Calculated properties

We ran r2SCAN+rVV10 on trigonal HgBiRbI6 (P312) and found that its average Rb Bader charge is 0.83 e, its average Bi Bader charge is 1.22 e, its average Hg Bader charge is 0.57 e and its average I Bader charge is -0.44 e.
We ran r2SCAN meta-GGA on monoclinic CuSrKBr4 (P21/m) and found that its band gap Eg neglecting spin-orbit coupling (r2SCAN) is 2.88 eV.
We ran r2SCAN+U+rVV10 on triclinic V6MgO5F19 (P1) and found that its dNN(V–O) is 1.59 angstrom, its dNN(V–F) is 1.70 angstrom and its dNN(Mg–F) is 1.87 angstrom.
When orthorhombic Rh2SrB2 (Fddd) is calculated with r2SCAN meta-GGA, the color coordinate L* is 75, the CIE a* is -2, the colour coordinate b* is 2 and the C*ab is 3.